Computed values

Crystal, System, Functional, Remark, Result
H3O⁺-assisted cleavage of the Si–O bond by H3PO4 in water for the Si(OSiH3)(OH)2-OSiH3 cluster model of SiO2, "3 additional explicit water molecules, 1 M preassociated etchant, associative pathway", r²SCAN-D4/SMD//B3LYP-D4, "this method missed its lab check; in ωB97M-V/SMD it lies below a neighboring minimum, so is no barrier from that side", Gibbs free energy change from the isolated reactants to transition state 3 (silicon–oxygen bond scission) at 25 °C 73.9 kJ mol⁻¹
clean (100) face of silicon with p(2×2)-ordered buckled dimers, "band of the antisymmetric C-H stretch of CH2 bonded to C and N (the higher in wavenumber of 2 such; one mode per cell) at the reacting site after the step Hf(NEtMe)4 → Hf(NEtMe)3* + NEtMe*, simulation cell of 1.2 nm²", r²SCAN+rVV10, not checked against measurements; the product may have lower forms, per-cell infrared absorption intensity for light polarized normal to the surface 0.0 km/mol
"layered hexagonal AlN co-doped with 16.7 cat% Li and 16.7 cat% P, held flat", "0 GPa, Al32Li8P8N48 quasirandom supercell, single configuration", DFT-LDA, not checked against measurements, total energy relative to the wurtzite structure 161.0 meV per formula unit
monolayer of GeSe isostructural with SnS, "at +4% strain along the armchair axis with the other axis held, in a form that is relaxed from a start with the two planes slid opposite ways, and the metals close together between the chalcogens, on the polar form's lattice", DFT-LDA, not checked against measurements, energy referenced to the polar state 65.27 meV per 4-atom cell
C2H4 adsorbed on Ir(111) with an N precoverage of 5.8 nm⁻², A = 1.03 nm², rev-vdW-DF2, -, shortest C–Ir bond length between adsorbate and surface 2.15 angstrom; C–H bond length in the adsorbate 1.10 angstrom; C–C bond length in the adsorbate 1.50 angstrom
amorphous In-Ga oxide (In:Ga = 1:2), "O atom (bonded to 1 In and 2 Ga; 3.85 Å from the defect) at an O vacancy holding one H (charge -1; as H on metal; the missing O was bonded to 3 Ga; nearest metals Ga at 1.6 Å, In at 2.2 Å, Ga at 2.3 Å, Ga at 2.9 Å and Ga at 3.4 Å)", r2SCAN meta-GGA, "not checked against measurements; a learned potential made the glass; metals trap two of the electrons, and in HSE06 such forms are almost never as stable as charge +1; without the cell's charged background, about 0.2 eV higher per unit of positive charge; with the core hole its sign may differ", initial-state chemical shift of the O 1s binding energy from its mean in the defect-free film 0.09 eV; initial-state oxygen 1s core-electron binding energy minus that of the same atom without the defect -0.51 eV
cubic yttrium(III) oxide, "calcium-germanium pair (Ca_{Y}–Ge_{Y}), charge +2, spin 1, on the Y site with 6 O at a mean 2.28 Å and the Y site with 6 O at a mean 2.28 Å, about C1 symmetry, nucleus: O with 3 Y at 2.25 to 2.35 Å, 4.65 Å from the atom with the most spin", HSE06 hybrid DFT, -, ¹⁷O A_iso -21.1 MHz; ¹⁷O dipolar hyperfine coupling T (A∥ = a_iso + 2T) -61.4 MHz; ¹⁷O C_Q -14.9 MHz; η_EFG 0.07; N↑ − N↓ in the atom's Voronoi cell 0.834 electrons; spin-up minus spin-down s occupation in the atom's PAW sphere 0.011 electrons
V atom at the Mo/Ta coincidence interface with Mo(110) ∥ bcc Ta(110), "areal solute density 1/0.63 nm⁻², commensurate 9:8 surface cells, θ = 19.5°, ε(Ta) = 1.1%, 1.1%", DFT (PBEsol), "not checked against measurements; an idealized interface, with no sites tried inside the Ta; an atom of the conductor has entered the other material", "minimum segregation energy over all sites, relative to a substitutional site in bulk Mo (negative if bound) 0.05 eV"